Calculated properties

Task: estimate the vdW-DF2 result for tetragonal BeSnSb2 in I-42d, No. 122.
Answer: formation energy 0.02 eV/atom